Computed values

According to r²SCAN, Ti$_2$Ni$_2$Ga [P4/mbm, #127] has a density of states within about 0.2 eV of the Fermi energy of 0.536 states/eV per atom.

According to TASK, a nanosheet of PdTeI$_2$ has a computed largest spacing between adjacent energy levels near the Fermi level of 0.664 eV and a computed E$_{gap}$ (HOMO-LUMO) of 0.664 eV.

According to r²SCAN, the (1 0 0) face of EuCo$_2$P$_2$ [I4/mmm, #139] (7.6 Å thick film) has a work function Φ of 4.11 eV.

According to r²SCAN, the (1 0 1) face of IrIn$_2$ [I4/mcm, #140] (10.7 Å thick film) has a computed band gap of 0.00 eV.

According to r²SCAN, KNaCd₂BiSb [Cm] has a cell volume per atom of 30.8 A^3/atom.

At the WC level, the point defect Ge$_{\mathrm{In}}$ in BaInSnH [P3m1, #156] (sublattice concentration 1/9) (remark: doubtful: it includes the strain energy of another functional's geometry) shows a substitution energy of 0.48 eV.

According to N12, the point defect Ge$_{\mathrm{Al}}$ (4-fold site) in PdAl$_4$Si [R$\bar{3}$m, #166] (sublattice concentration 1/16) has a density of states within about 0.4 eV of the Fermi energy of 0.318 states/eV per atom.

At the rVV10 level, a nanosheet of HfTi$_2$VSe$_8$ [P2/m, #10] (2 layers thick) shows a density of states within about 0.2 eV of the Fermi energy of 0.438 states/eV per atom, a spin polarisation in the vicinity of the Fermi level of 74.04 % and a maximum spin magnetic moment on a single atom of 1.214 Bohr magnetons.

At the HISS level, the (1 0 0) face of Y$_4$CuIn [P2$_1$/m, #11] (10.4 Å thick film) shows a work function Φ of 3.22 eV.

At the GGA-PBEsol level, Zr4Ti3N7 [P-1] shows a density of states within about 0.4 eV of the Fermi energy of 0.373 states/eV per atom.

According to rev-vdW-DF2, Be17Ta2 [R-3m] has a density of states within about 0.4 eV of the Fermi energy of 0.176 states/eV per atom.

At the HISS level, alpha-PbO2 [Pbcn] shows a computed largest spacing between adjacent energy levels near the Fermi level of 1.347 eV and a computed E$_{gap}$ (HOMO-LUMO) of 1.347 eV. As measured, PbO2 (β, P42/mnm) has an optical gap of 1.7 eV.

According to PET-OMat-S (machine-learned potential), ScTa$_4$Fe$_5$ [P4/mmm, #123] has an E$_f$ of -0.19 eV per atom.

According to HSE, the (0 0 1) face of SnS [P2$_1$2$_1$2$_1$, #19] (8.3 Å thick film) has a computed E$_g$ (direct) of 2.084 eV. In experiments on bulk SnS (α, orthorhombic), the smallest direct gap is 1.3 eV.

At the r²SCAN level, Pb substituting for Ga (site 2 of 5) in Ga5As4Sb [Cm] (1 in 15) (remark: doubtful) shows a unit-cell edge length c of 16.87 Å.

According to r²SCAN+rVV10, NiPtTe10 [C2/m] (remark: doubtful: it includes the strain energy of another functional's geometry) has a mixing enthalpy with respect to P2/m PtTe$_5$ and P2/m NiTe$_5$ of 2.677 meV atom⁻¹.

According to HSE, CaCu2Zn2 [I4/mmm] (remark: doubtful: it includes the strain energy of another functional's geometry) has an E$_f$ of -0.12 eV per atom.

According to DFT-LDA, the (10$\bar{1}$0) face of CoNi$_2$Zn [R$\bar{3}$m, #166] (5.8 Å thick film) has a density of states within about 0.2 eV of the Fermi energy of 1.213 states/eV per atom, a spin polarisation in the vicinity of the Fermi level of -59.82 % and a maximum spin magnetic moment on a single atom of 1.805 Bohr magnetons.

According to HSE, the (0 0 1) face of ScNbGe [P4/nmm, #129] (22.1 Å thick film) has a work function Φ of 2.58 eV.

At the DFT-LDA level, Cd₃MgSSeTe₂ [Cm] shows a harmonic average of the effective mass of holes over crystal directions of 0.221 m0.

At the GGA-PBEsol level, the (001) surface of Ti2Ta2Nb2C3 [C2/m] (14.5 Å film) shows an E$_{surf}$ of 2.69 J m⁻².

According to r²SCAN, the point defect W$_{\mathrm{Ta}}$ in TaNbMo$_2$C$_2$ [P3m1, #156] (sublattice concentration 1/4) has a substitution energy of 1.13 eV.

At the HSE level, the point defect Cd$_{\mathrm{Ca}}$ in CaSi$_2$ [I4$_1$/amd, #141] (sublattice concentration 1/18) (remark: doubtful: it includes the strain energy of another functional's geometry) shows a substitution energy of 3.01 eV.

According to rev-vdW-DF2, a (110)-oriented film of MoO$_2$ (around 10 angstroms thick, outermost oxygen swapped out for sulfur) has a density of states within about 0.2 eV of the Fermi energy of 0.560 states/eV per atom.

At the GGA-PBEsol level, the (010) surface of PtNi3Si4 [P21/m] (8.5 Å film) shows a work function Φ of 4.77 eV.

According to PET-OMat-S (machine-learned potential), the (100) surface of Cd4HgSe5 [I-4m2] (8.6 Å film) has an E$_{surf}$ of 0.23 J m⁻².

At the r²SCAN level, the (1 1 0) face of Ta$_2$Pt [I4/mmm, #139] (9.9 Å thick film) shows an average nearest-neighbour interatomic distance of 2.783 Å, a film thickness t from the outermost nuclear positions of 7.992 Å and a minimum distance between any two atoms of 2.764 Å.

According to MACE-MPA-0 (machine-learned potential), the neutral point defect Ru$_{\mathrm{V}}$ in VRuCoPt [Pmmm, #47] (32-atom cell, μ$_i$ = μ$_i$(pure element)) has a formation energy of 1.86 eV.

At the EV93 level, the neutral point defect Cu$_{\mathrm{Al}}$ (next to 4 Al, 6 Cu and 2 Zr) in ZrCu$_7$Al$_5$ [C2, #5] (simulation box of 26 atoms) shows a density of states within about 0.4 eV of the Fermi energy of 0.362 states/eV per atom.

According to HSE06+D3(BJ), the point defect P$_{\mathrm{S}}$ (site 1 of 4) in Hf$_3$Zr$_2$S$_8$Te$_2$ [P$\bar{3}$m1, #164] (sublattice concentration 1/32) has a substitution energy of 2.09 eV.

According to r²SCAN, the neutral point defect Va$_{\mathrm{As}}$ (next to 1 Ga and 3 In) in InGa$_3$N$_2$As$_2$ [P3m1, #156] (simulation box of 32 atoms) (remark: doubtful) has a total spin magnetic moment of the cell of 0.092 Bohr magnetons and a maximum spin magnetic moment on a single atom of 0.013 Bohr magnetons.

At the DFT-LDA level, the (1 1 0) face of MgZrPtPd [F$\bar{4}$3m, #216] (13.7 Å thick film) (remark: doubtful: it includes the strain energy of another functional's geometry) shows an E$_{surf}$ of 1.57 J m⁻².